Calculated properties

compound & space group & system & functional & result \\
\hline
h-BN & P6_3/mmc & Pd at an interstitial site & DD-RSH-CAM & d_min(Pd–N), q = +2 2.32 angstrom; d_min(Pd–N), q = +1 2.12 angstrom; d_min(Pd–B), q = 0 2.12 angstrom; d_min(Pd–B), q = -2 2.14 angstrom \\
Si2ON2 & Cmc21 & interstitial Pd & DD-RSH-CAM & d_min(Pd–N), q = +2 2.25 angstrom; d_min(Pd–O), q = +1 2.32 angstrom; d_min(Pd–N), q = 0 2.50 angstrom; d_min(Pd–Si), q = -2 2.27 angstrom; d_min(Pd–Si), q = -4 2.42 angstrom \\
α-Si3N4 & - & Si-site Pd, 6c site, 4-fold coordinated by nitrogen, average site–N distance 1.74 Å & DD-RSH-CAM & d_min(Pd–N), q = -4 2.06 angstrom; off-center distance of the Pd dopant, charge state -4 0.72 angstrom \\
wurtzite GaN & - & Pd at an interstitial site & DD-RSH-CAM & d_min(Pd–N), q = +3 2.04 angstrom; d_min(Pd–N), q = +2 2.08 angstrom; d_min(Pd–N), q = +1 1.90 angstrom; d_min(Pd–N), q = 0 1.99 angstrom \\